First-principles data

Task: estimate the PBE result for alpha-Sn (+1.6% uniaxial strain along [001]).
Answer: near-Fermi-level density of states (DOS, window half-width ≈ 0.2 eV) 0.091 states/eV per atom, elastic strain energy 0.977 meV per atom and uniaxial normal stress (compression negative) 0.572 GPa

Q: What does PET-OMat-S (machine-learned potential) give for VNb2MoSi8 (space group P4/mmm)?
A: The Hill-averaged shear modulus GH is 120.1 GPa, the Young's modulus E in the Hill approximation is 291.7 GPa, the C11 is 252.3 GPa, the C12 is 147.0 GPa, the C13 is 96.37 GPa and the C33 is 349.1 GPa.

Q: What does MACE-MPA-0 (machine-learned potential) give for SiSe2 (space group C2)?
A: The formation enthalpy is -0.3 eV atom⁻¹.
Experiment gives SiSe2 (phase not stated) a formation enthalpy of -177.6 kJ/mol (single crystal, 298.15 K, fluorine combustion calorimetry).

Q: What does PBEsol give for In3NAs2 (space group Imm2) (+2% biaxial strain in the (001) plane)?
A: The first-shell As bond distance (max.) is 2.663 angstrom and the εzz (z normal to the (001) plane) is -2.651 %.

Q: What does MACE-MPA-0 (machine-learned potential) give for PtAgCu4 (space group Pm) (+0.5% biaxial strain in the (001) plane)?
A: The elastic strain energy is 0.526 meV per atom and the mean in-plane normal stress in the tension-positive convention is 1.214 GPa.

Q: What does PBEsol give for 2H-Si0.5Ge0.5?
A: The elastic Debye temperature θD is 449.0 K.

Q: What does PBEsol give for MnCo (space group Pm-3m) (+1.5% biaxial strain in the (111) plane)?
A: The magnetization M is 2.0 μ_B/atom.

Task: estimate the PBE result for ordered In0.5Al0.5Sb0.5As0.5 (space group Pmm2).
Answer: formation enthalpy -0.2 eV atom⁻¹

Task: estimate the PBEsol result for Mo2Co3Pd3 (space group Pmmm).
Answer: average volume per atom 13 Å^3/atom

Task: estimate the GW (G0W0@PBE) result for B3 BeS.
Answer: computed min. direct gap 7.161 eV

Q: What does HSE06 give for TiO2 (space group Pnma) (+0.75% shear strain between [100] and [001])?
A: The computed bandgap energy is 4.8 eV.
As measured, TiO2 (TiO2(B)) has a band gap of 3.0 eV (n-type).

Task: estimate the PBEsol result for SrPbTiSnO6 (space group P4mm) (on the lattice of BaSrTiSnO6).
Answer: computed bandgap energy 1.7 eV